Simulation summary

1T-hafnium(IV) sulfide [P-3m1], (0001) in-plane biaxial strain of +1.5%, no out-of-plane cell relaxation by r²SCAN+D3(BJ) => mean distance to the nearest neighbour 2.547 Å, shortest distance from S to its first shell of neighbours 2.547 Å, longest distance from S to its first shell of neighbours 2.547 Å